Q: What does r²SCAN ΔSCF on r²SCAN+rVV10 geometries give for a surface Pt atom (bonded to 9 Pt, and to Cl of the adsorbate; level with the adsorbate-free surface's top heavy atom; one of 3 alike) beside adsorbed atomic Cl on bare Pt(111) (coverage 0.94 per nm²)?
A: The core-level Pt 4f7/2 binding energy (from the Fermi level, calibrated to one measured line) is 70.96 eV, the core-level Pt 4f7/2 binding-energy shift (relative to the substrate's own line) is -0.10 eV, the initial-state part of the Pt 4f7/2 shift (relative to the substrate's own line) is -0.22 eV and the final-state (screening) part of the Pt 4f7/2 shift (relative to the substrate's own line) is 0.12 eV.